Computed values

| Compound | Symmetry | System | Functional | Remark | Result |
|---|---|---|---|---|---|
| hexagonal CSi | P6₃mc | 4H polytype, in tension along [10-11], other stresses relaxed | r²SCAN | this method missed its lab check | ideal strength in tension (first peak of the true stress vs. strain curve) 53.4 GPa; ideal strength to Young's modulus ratio 0.113 |
| c(4×4)α reconstruction of clean GaAs(001) | - | reaction AsH3(g) → AsH2* + H* (dissociative adsorption; AsH2 goes to the Ga atom and H to the As atom) at the two atoms of one dimer (bare Ga and bare As), the dimer is the middle one of its block, 1.28 nm² cell | HSE06-D3(BJ)//r2SCAN+rVV10 | not checked against measurements | adsorption energy before reaction (negative if bound) -0.80 eV; overall reaction energy, from the separated reactants to the product -0.80 eV |
| gas-phase dissociation Si(CH2Ph)(OMe)3 → Si(CH2Ph)(OMe)2 + OCH3 | - | - | B2GP-PLYP-D3(BJ)//ωB97X-D3(BJ) | not checked against measurements | BDE at 0 K 5.22 eV |
| gaseous GaHBr2⁺ | - | doublet, cation of: dibromohydridogallium | ωB97X-D3(BJ) | - | harmonic frequency 1 of 6 (lowest to highest) 139 cm^-1; harmonic frequency 2 of 6 (lowest to highest) 217 cm^-1; harmonic frequency 3 of 6 (lowest to highest) 328 cm^-1; harmonic frequency 4 of 6 (lowest to highest) 440 cm^-1; harmonic frequency 5 of 6 (lowest to highest) 478 cm^-1; harmonic frequency 6 of 6 (lowest to highest) 2178 cm^-1 |
| N at the coincidence interface of W(001) with TiN(001) | - | one solute atom per 0.80 nm², matched at 8:9 surface cells, rotated by 45°, TiN strained by -0.2% and -0.2% | r²SCAN | not checked against measurements; an idealized interface, with no sites tried inside the TiN | bulk-to-free-surface segregation energy of an interstitial solute in tungsten, onto the W fracture surface (negative ⇒ segregation favoured) -4.17 eV |
| non-crystalline In–Ga–Zn oxide with [In]:[Ga]:[Zn] = 1:3:6 | - | O atom (bonded to 1 Ga and 3 Zn; 2.47 Å from the defect) at an O vacancy holding one H (charge -1; as H on metal; the missing O was bonded to 1 Ga and 3 Zn; nearest metals Zn at 1.4 Å, Zn at 1.4 Å, Zn at 1.6 Å, Zn at 3.4 Å and Zn at 3.4 Å) | r²SCAN | not checked against measurements; a learned potential made the glass; metals trap two of the electrons, and in HSE06 such forms are almost never as stable as charge +1; without the cell's charged background, about 0.2 eV higher per unit of positive charge; with the core hole its sign may differ | initial-state O 1s core-level binding energy shift relative to the O average in the defect-free film -0.21 eV; change in the atom's initial-state O 1s binding energy on introducing the defect -0.35 eV |
| gas-phase reaction ZrCl4(SMe2) → ZrCl4 + Me2S | - | - | PBE0-D3(BJ) | not checked against measurements | enthalpy of bond dissociation at 298 K 76.4 kJ/mol; ΔrS(298 K, 1 bar) 152 J/(mol K) |
| the aqueous cleavage of the Si-Si bond of Si(BH3⁻)(SiH3)(OH)-SiH3 (a cluster model of silicon with boron) by HF2⁻ | - | 3 further explicit waters, etchant at 1 mol/L, direct path with no adduct | PBE0-D3(BJ)/SMD//B3LYP-D4 | this method missed its lab check; the change with temperature is unreliable; continuum solvation is poor at so high a charge | log10(k_Eyring/s⁻¹) per bond at 80 °C with 1 mol/L etchant -2.7 |
| bare Cu(111) | - | reaction RuCp2 → Ru(C5H5)* + C5H5* (RuCp2 = bis(cyclopentadienyl)ruthenium), 0.88 nm² cell | optB88-vdW//r2SCAN+rVV10 | not checked against measurements | energy change of reaction from isolated reactants to adsorbed products -0.24 eV |
| clean Ru(0001) surface | - | reaction Ru(chd)(CO)3 → Ru(chd)(CO)2* + CO* (Ru(chd)(CO)3 = tricarbonyl(1,3-cyclohexadiene)ruthenium) at a full inhibitor layer of butanal (bound by butanal → C4H7O* + ½ H2; 3.8 per nm²), 1.57 nm² cell, gas at 10 Pa | transition-state theory on r2SCAN+rVV10 | not checked against measurements; a product has no bond to the surface, and might desorb; an unconfirmed saddle; with estimated vibrations | log₁₀ of the net reaction rate per surface site (s⁻¹) at 150 °C, side reactions ignored -9.0; log₁₀ of the net reaction rate per surface site (s⁻¹) at 250 °C, side reactions ignored -8.0; log₁₀ of the net reaction rate per surface site (s⁻¹) at 350 °C, side reactions ignored -7.5 |
| CH₃CHCH adsorbed on Al-terminated γ-TiAl(110) | - | - | rev-vdW-DF2 | this method missed its lab check | formation energy with CH₄(g) and H₂(g) as reference states 2.42 eV |
| atomic N adsorbed on Ge(100)-(2×1), with one OH and one H on each dimer, and every OH on the same side of the row | - | coverage 0.78 per nm² | HSE06-D3//r2SCAN+rVV10 | not checked against measurements; the gap nearly closes, so it's sensitive to the cell and method; at best metastable, as a reacted form is lower in r2SCAN+rVV10; a bond of the surface opens | adsorption energy E_ads (negative = exothermic) -3.38 eV; adsorption energy per half N₂ molecule consumed, free N₂ as reference 1.53 eV |